First-principles data

An O atom (bonded to 1 In, 1 Ga and 1 Zn at 1.81 to 2.08 Å) in amorphous InGaZnO4 (cooled at 270 K/ps) (defect-free, quenched sample 6) was studied in DFT-r2SCAN (remark: such values missed their lab check; a learned potential made the glass), where its quadrupole coupling C_Q of ¹⁷O equals 4.95 MHz and its field-gradient asymmetry η equals 0.15.